Calculated properties

RhBiSe (P2₁3, no. 198), (001) surface plane, film 9.4 angstroms in thickness; PBEsol+DMFT; largest persistent d-electron local moment in the paramagnet: 0.037 μ_B; max. instantaneous d moment: 1.195 μ_B